Simulation summary

formula & symmetry & case & theory & remark & result \\
\hline
the reaction Si3H8* → SiH3SiHSiH3* + H* on Si-terminated NiSi2(111) precovered with 5.2 CH2CHCH2 per nm² & - & 1.15 nm² cell & optB88-vdW//rev-vdW-DF2 & the same calculation in rev-vdW-DF2 missed its lab check on clean surfaces' barriers; the surface itself rearranges; the layer has a lower arrangement that the search missed; the layer rearranges into a lower form than its reference; the search may have missed a lower arrangement of the layer; the barrier may be too low, as DFT didn't follow the whole path & E_TS − E_IS, with the adsorbed reactant as initial state 1.56 eV; activation barrier for the back reaction starting from separately adsorbed products 1.14 eV \\
amorphous In-Ga-Zn oxide (In:Ga:Zn = 4:1:1) & - & In atom (bonded to 5 O; to 6 O without the defect; 2.30 Å from the defect) at an O vacancy (charge +2; the missing O was bonded to 2 In and 1 Zn; nearest metals In at 2.3 Å, Zn at 2.4 Å, In at 2.6 Å, Zn at 2.9 Å and In at 3.1 Å) & r²SCAN & such values missed their lab check, which had only other elements; a learned potential made the glass; the sign means little, as η is near 1 & ¹¹⁵In nuclear quadrupole coupling constant (C_Q) 385 MHz; asymmetry parameter η of the electric field gradient tensor 0.95 \\
gas-phase dissociation S(NHMe)(NEtMe)⁺ → S(NHMe)⁺ + NEtMe & - & - & ωB97M-V//ωB97X-D3(BJ) & not checked against measurements & reaction energy for dissociation at 0 K 2.98 eV \\
tetragonal (P42/nmc) HfO2 with Al on 3.12% of the cation sites, Y on 3.12% of the cation sites and compensating vacancies on 1.56% of the O sites & - & stress-free, one quasi-random Hf30AlYO63 cell & HSE06 on r2SCAN+rVV10 geometries & not checked against measurements; the tetragonal cell is distorted, and is tetragonal only on average & theoretical bandgap energy (counting any defect levels) 6.1 eV \\
aqueous cleavage of the Si-Si bond of SiH-Si at a corner of a ten-atom cage cut from silicon and capped with H, as on a (111) face (a cluster model of silicon) by F⁻ with NH4⁺ & - & 3 additional explicit water molecules, 1 M preassociated etchant, direct pathway without adduct formation & r2SCAN-D4/SMD//B3LYP-D4 & this method missed its lab check; the change with temperature is unreliable; rough, as its top isn't a saddle; B3LYP-D4 and ωB97M-V disagree, so the saddle may be misplaced & base-10 logarithm of the per-bond Eyring rate in s⁻¹ at 80 °C and a pre-associated etchant concentration of 1 mol L⁻¹ -6.4 \\
Cu & Fm-3m & ordered alloy with Os on 1 of 16 Cu sites, neutral Cu15Os cell of symmetry Im-3m, in tension along [110], other stresses relaxed & r²SCAN & run without spin, though a magnetic state lies lower at the highest stress & strain energy at 1% tensile strain 0.5 meV/atom; strain energy at 2.5% tensile strain 3.0 meV/atom; strain energy at 5% tensile strain 10.2 meV/atom; strain energy at 6.2% tensile strain 14.6 meV/atom; strain energy at 6.7% tensile strain 16.2 meV/atom; strain energy at 7.5% tensile strain 19.0 meV/atom \\
(2×2)-O_fcc/Ir(111) at θ_O = 0.25 & - & C atom (bonded to 3 H and N; C-N 1.45 Å; one of 4 alike) of intact adsorbed HfCp(NMe2)3, coverage = 0.98/nm2 & RPBE ΔSCF on r2SCAN+rVV10 geometries & not checked against measurements; the hole is probably overscreened in this small cell; a charge-transfer final state, so the main line may lie higher & ΔBE(C 1s) vs. C bonded to 3 H and N in HfCp(NMe2)3(g) (adsorbate-free surface work function added) 0.23 eV \\
luzonite Ga3AlAs4 & P-43m & interstitial N, an ordered alloy & DD-RSH-CAM & a lower state may be missing; this method missed its lab check on levels & emission bandwidth at room temperature for electron capture by a center of charge 0 0.40 eV \\
amorphous 1:3:2 indium-gallium-zinc oxide & - & O atom (bonded to 2 Ga and 1 Zn; 3.91 Å from the defect) at interstitial H (charge -1; as a hydroxyl; nearest metals Ga at 2.5 Å, Zn at 2.5 Å, Zn at 2.6 Å, Ga at 2.7 Å and In at 2.9 Å) & LAK on r2SCAN geometries & such values missed their lab check; a learned potential made the glass; metals trap two of the electrons, and in HSE06 such forms are almost never as stable as charge +1; includes a lasting rearrangement of the glass & oxygen-17 quadrupolar coupling C_Q 4.32 MHz \\
reaction of water with Ge(OH)₃-OSiH₃ (SiGe oxide cluster model) that breaks the Ge–O bond in aqueous solution & - & in neat water with 4 additional explicit waters, associative route & B3LYP-D4/C-PCM & this method missed its lab check & increase in Gibbs energy at 25 °C across the pair of points setting the barrier in ωB97M-V 49.0 kJ/mol \\
zinc diffusion along the (112̄2)[11̄00] symmetric tilt grain boundary in hexagonal close-packed ruthenium & - & - & RPBE & the same calculation in r2SCAN missed its lab check & E_seg relative to the most stable bulk Ru site (negative = bound) -0.34 eV \\
monoclinic HfO₂ & - & (S_{O}–Va_{O}) defect complex, 3-fold Hf-coordinated O site (mean distance 2.08 Å) and 3-fold Hf-coordinated O site (mean distance 2.08 Å), total magnetic moment 1 μB for q = -1 and 0 μB for q = -2 & HISS + one-dimensional multiphonon theory with HSE06 coupling & it has rearranged away from the named sites; one charge is never the lowest (negative U); such values missed their lab check badly, and real capture can be far faster & direct multiphonon electron capture cross-section at room temperature, charge state -1 4.4e-18 cm² \\